Calculated properties

r2SCAN predicts that trigonal Al₂AsIr₃KPd₂SbZr₂ (space group P3m1) has a net magnetic moment of 0.0 μB per atom.
r2SCAN gives trigonal O₂Y₃ (space group P3̄m1) a net magnetic moment of 0.0 μB per atom.
r2SCAN predicts that CrSi2-type Ge₂Ta has a net magnetic moment of 0.0 μB per atom.
r²SCAN+rVV10 predicts that trigonal Ge₁₀LiMoSe₄Te₈ (space group P3m1) (remark: the magnetic order is undecided) has a net magnetic moment of 0.1 μB per atom.
r2SCAN gives orthorhombic GeW₃ (space group Cmcm) a net magnetic moment of 0.0 μB per atom.
r2SCAN gives tetragonal Bi₂Ta₆W₅ (space group I4/mmm) a net magnetic moment of 0.0 μB per atom.
r2SCAN predicts that rhombohedral OSc₃ (space group R3̄m) (remark: the magnetic order is undecided) has a net magnetic moment of 0.2 μB per atom.
r2SCAN predicts that hexagonal Bi₂Co₃Mn₃ (space group P6̄m2) has a net magnetic moment of 0.0 μB per atom.
r²SCAN+rVV10 predicts that tetragonal BaPbTe₂ (space group P4₁2₁2) has a net magnetic moment of 0.0 μB per atom.
r2SCAN predicts that monoclinic BCo₃₂Si₁₅ (space group Pm) has a net magnetic moment of 0.5 μB per atom.
r²SCAN+rVV10 gives orthorhombic AlN₄ScSr₃ (space group Pnna) a net magnetic moment of 0.0 μB per atom.
r²SCAN+U gives cubic Mg₃O₄V (space group Pm3̄m) a net magnetic moment of 0.0 μB per atom.
r²SCAN+rVV10 gives B8 AlAs a net magnetic moment of 0.0 μB per atom.
r²SCAN+U gives tetragonal AlCs₃Cu₂Mo₄O₁₆ (space group I4̄2d) a net magnetic moment of 0.0 μB per atom.
r2SCAN predicts that MoMn7As2 (space group P4mm) has a net magnetic moment of 0.0 μB per atom.
r2SCAN predicts that tetragonal Al₄Pt₁₅Zn₁₃ (space group P4mm) has a net magnetic moment of 0.0 μB per atom.
r2SCAN predicts that tetragonal Ru₅Ta₄ (space group I4/mmm) (remark: the magnetic order is undecided) has a net magnetic moment of 0.1 μB per atom.
r2SCAN gives monoclinic CsO₆Ti₃ (space group Cm) (remark: the magnetic order is undecided) a net magnetic moment of 0.1 μB per atom.
r2SCAN gives tetragonal Pt₂TiZn (space group P4/mmm) a net magnetic moment of 0.0 μB per atom.
r2SCAN predicts that Ge2Sb (space group Cmcm) has a net magnetic moment of 0.0 μB per atom.
r²SCAN+rVV10 predicts that Pt2Bi5 (space group C2/c) has a net magnetic moment of 0.0 μB per atom.
r²SCAN+U gives NiCr2Si2O8 (space group P21/c) a net magnetic moment of 0.0 μB per atom.
r2SCAN gives hexagonal CuLu₃S₇Si (space group P6₃) a net magnetic moment of 0.0 μB per atom.
r2SCAN predicts that monoclinic Ca₂KO₁₀Ta₃ (space group P2₁/m) has a net magnetic moment of 0.0 μB per atom.